Simulation summary

Crystal  Symmetry  Case  Functional  Average Sn 3d5/2 binding energy in the initial-state approximation [eV]  Site-to-site spread (max − min) of Sn 3d5/2 binding energies in the initial-state approximation [eV]
Sn5P3F2  R-3m, No. 166  element: Sn  r2SCAN, initial state alone  484.86  0.40